rhombohedral YZr3Rh4 (R-3m) / r2SCAN / mean Bader basin volume (Y): 15.7 Å³ / mean Bader basin volume (Zr): 13.8 Å³ / mean Bader basin volume (Rh): 23.5 Å³
triclinic Ti2Ta2Nb5 (P-1) / r2SCAN / mean Bader basin volume (Ti): 12.9 Å³ / mean Bader basin volume (Ta): 19.9 Å³ / mean Bader basin volume (Nb): 18.9 Å³
Sr6MgTe8O22 (P1) / r2SCAN / mean Bader basin volume (Sr): 17.4 Å³ / mean Bader basin volume (Mg): 5.6 Å³ / mean Bader basin volume (Te): 22.0 Å³ / mean Bader basin volume (O): 16.4 Å³
orthorhombic ZnZr6N4 (Cmcm) / r2SCAN / mean Bader basin volume (Zn): 23.0 Å³ / mean Bader basin volume (Zr): 13.8 Å³ / mean Bader basin volume (N): 12.8 Å³
monoclinic K2ThSnTe4 (P2/m) / r2SCAN+rVV10 / mean Bader basin volume (K): 22.7 Å³ / mean Bader basin volume (Th): 24.5 Å³ / mean Bader basin volume (Sn): 26.1 Å³ / mean Bader basin volume (Te): 50.0 Å³
tetragonal SrRhPdSnSb (P4/nmm) / r2SCAN / mean Bader basin volume (Sr): 19.0 Å³ / mean Bader basin volume (Rh): 24.2 Å³ / mean Bader basin volume (Pd): 21.7 Å³ / mean Bader basin volume (Sn): 22.6 Å³ / mean Bader basin volume (Sb): 25.8 Å³
tetragonal Sc5CoAl4 (P4/mmm) / r2SCAN / mean Bader basin volume (Sc): 12.2 Å³ / mean Bader basin volume (Co): 22.1 Å³ / mean Bader basin volume (Al): 25.6 Å³
monoclinic Ba4SbTe2I (P2/m) / r2SCAN+rVV10 / mean Bader basin volume (Ba): 30.4 Å³ / mean Bader basin volume (Sb): 60.8 Å³ / mean Bader basin volume (Te): 57.1 Å³ / mean Bader basin volume (I): 53.7 Å³
monoclinic CaTe2F10 (C2/c) / r2SCAN+rVV10 / mean Bader basin volume (Ca): 12.1 Å³ / mean Bader basin volume (Te): 15.6 Å³ / mean Bader basin volume (F): 13.3 Å³
tetragonal Ca4Mg (I4/m) / r2SCAN / mean Bader basin volume (Ca): 27.0 Å³ / mean Bader basin volume (Mg): 85.5 Å³
monoclinic Ni3Pd4Cu2 (C2/m) / r2SCAN / mean Bader basin volume (Ni): 11.1 Å³ / mean Bader basin volume (Pd): 15.2 Å³ / mean Bader basin volume (Cu): 11.3 Å³
hexagonal Hf5GaSn3 (P6_3/mcm) / r2SCAN / mean Bader basin volume (Hf): 16.6 Å³ / mean Bader basin volume (Ga): 20.2 Å³ / mean Bader basin volume (Sn): 27.6 Å³
tetragonal MoPd6Al (P4/mmm) / r2SCAN / mean Bader basin volume (Mo): 13.5 Å³ / mean Bader basin volume (Pd): 16.1 Å³ / mean Bader basin volume (Al): 7.9 Å³
hexagonal YCuPb (P6_3mc) / r2SCAN / mean Bader basin volume (Y): 16.6 Å³ / mean Bader basin volume (Cu): 18.9 Å³ / mean Bader basin volume (Pb): 31.7 Å³
C21H10BrClMnNO4 (P-1) / r2SCAN+rVV10 / mean Bader basin volume (N): 12.1 Å³ / mean Bader basin volume (H): 6.7 Å³ / mean Bader basin volume (Mn): 8.3 Å³ / mean Bader basin volume (C): 10.2 Å³ / mean Bader basin volume (O): 19.0 Å³ / mean Bader basin volume (Br): 38.3 Å³
LiTlPtF6 (P-31c) / r2SCAN / mean Bader basin volume (Li): 3.0 Å³ / mean Bader basin volume (Tl): 31.7 Å³ / mean Bader basin volume (Pt): 12.4 Å³ / mean Bader basin volume (F): 15.3 Å³
CaScAs (P4/nmm) / r2SCAN / mean Bader basin volume (Ca): 15.1 Å³ / mean Bader basin volume (Sc): 17.2 Å³ / mean Bader basin volume (As): 38.1 Å³
tetragonal Mg2PtAu (P4/mmm) / r2SCAN / mean Bader basin volume (Mg): 5.4 Å³ / mean Bader basin volume (Pt): 27.6 Å³ / mean Bader basin volume (Au): 27.5 Å³
orthorhombic LiCuSe (Pnma) / r2SCAN / mean Bader basin volume (Li): 3.7 Å³ / mean Bader basin volume (Cu): 14.1 Å³ / mean Bader basin volume (Se): 29.1 Å³
monoclinic Bi5O7I (C2/m) / r2SCAN+rVV10 / mean Bader basin volume (Bi): 20.3 Å³ / mean Bader basin volume (O): 13.8 Å³ / mean Bader basin volume (I): 45.5 Å³
Ni8PdPt6 (C2/m) / r2SCAN / mean Bader basin volume (Ni): 10.3 Å³ / mean Bader basin volume (Pd): 13.9 Å³ / mean Bader basin volume (Pt): 16.4 Å³
ZnIn2Sn (P4/mmm) / r2SCAN / mean Bader basin volume (Zn): 19.7 Å³ / mean Bader basin volume (In): 24.1 Å³ / mean Bader basin volume (Sn): 27.4 Å³
orthorhombic PrNiIn4 (Cmcm) / r2SCAN / mean Bader basin volume (Pr): 22.9 Å³ / mean Bader basin volume (Ni): 16.5 Å³ / mean Bader basin volume (In): 24.1 Å³
rhombohedral LiGeF3 (R-3) / r2SCAN+rVV10 / mean Bader basin volume (Li): 2.8 Å³ / mean Bader basin volume (Ge): 21.4 Å³ / mean Bader basin volume (F): 14.1 Å³
rhombohedral NaMgIn(SO4)3 (R3c) / r2SCAN / mean Bader basin volume (Na): 9.5 Å³ / mean Bader basin volume (Mg): 4.8 Å³ / mean Bader basin volume (In): 11.2 Å³ / mean Bader basin volume (S): 3.4 Å³ / mean Bader basin volume (O): 16.6 Å³
LaPtSiN (P4/nmm) / r2SCAN / mean Bader basin volume (La): 20.4 Å³ / mean Bader basin volume (Pt): 21.4 Å³ / mean Bader basin volume (Si): 8.5 Å³ / mean Bader basin volume (N): 16.7 Å³
cubic Cs2TlYbF6 (Fm-3m) / r2SCAN / mean Bader basin volume (Cs): 37.8 Å³ / mean Bader basin volume (Tl): 27.4 Å³ / mean Bader basin volume (Yb): 11.9 Å³ / mean Bader basin volume (F): 17.5 Å³
monoclinic Cs3RbK2Cl6 (C2/m) / r2SCAN+rVV10 / mean Bader basin volume (Cs): 39.1 Å³ / mean Bader basin volume (Rb): 28.6 Å³ / mean Bader basin volume (K): 22.2 Å³ / mean Bader basin volume (Cl): 39.6 Å³
hexagonal Y5Ni3 (P6_3/mcm) / r2SCAN / mean Bader basin volume (Y): 18.9 Å³ / mean Bader basin volume (Ni): 28.1 Å³
C12H16N4O6S (P21) / r2SCAN+rVV10 / mean Bader basin volume (C): 7.0 Å³ / mean Bader basin volume (H): 4.6 Å³ / mean Bader basin volume (O): 16.2 Å³ / mean Bader basin volume (N): 13.8 Å³ / mean Bader basin volume (S): 24.5 Å³
cubic TaVW2 (F-43m) / r2SCAN / mean Bader basin volume (Ta): 15.3 Å³ / mean Bader basin volume (V): 10.8 Å³ / mean Bader basin volume (W): 18.4 Å³
cubic PuMgRuRh (F-43m) / r2SCAN / mean Bader basin volume (Pu): 18.7 Å³ / mean Bader basin volume (Mg): 5.5 Å³ / mean Bader basin volume (Ru): 22.5 Å³ / mean Bader basin volume (Rh): 22.2 Å³